| Formula | Space group | Case | Functional | Remark | Substitution energy E_sub [eV] |
|---|---|---|---|---|---|
| Ba7 Ca1 | Fm-3m, #225 | lithium-for-calcium substitution (LiCa), substituted fraction x = 1/4 | HSE06 | doubtful: it includes the strain energy of another functional's geometry | 0.31 |
| Al2 Ni1 Rh1 | P4/mmm, #123 | germanium-for-aluminum substitution (GeAl) (site 1 of 2), substituted fraction x = 1/12 | r2SCAN | - | 1.57 |
| CuHg2InS4 | Pmn21 | Pb substituting for Cu, 1 in 4 | optB88-vdW | doubtful: it includes the strain energy of another functional's geometry | 0.75 |
| Al1 Cr4 W1 | F-43m, #216 | cobalt-for-chromium substitution (CoCr), substituted fraction x = 1/16 | vdW-DF-C09 | doubtful: it includes the strain energy of another functional's geometry | 0.21 |